Computed values

orthorhombic barium chloroiodide (No. 62) was studied in r²SCAN+rVV10, where its computed band-gap energy equals 4.06 eV.